DFT results

amorphous InGaZnO₄ with a low mass density of 5.53 g cm⁻³, O atom (bonded to 2 In and 1 Ga; 2.69 Å from the defect) at an O vacancy holding one H (charge -1; as H on metal; the missing O was bonded to 3 In and 1 Zn; nearest metals In at 1.7 Å, Zn at 2.0 Å, In at 2.5 Å, In at 2.7 Å and In at 2.8 Å)
functional: DFT-r2SCAN
remark: not checked against measurements; a learned potential made the glass; it may ionize in a larger cell; metals trap two of the electrons, and in HSE06 such forms are almost never as stable as charge +1; without the cell's charged background, about 0.2 eV higher per unit of positive charge; with the core hole its sign may differ
initial-state O 1s binding-energy shift (relative to its element's mean in the defect-free film): -0.06 eV
initial-state O 1s binding-energy shift (relative to the same atom without the defect): -0.03 eV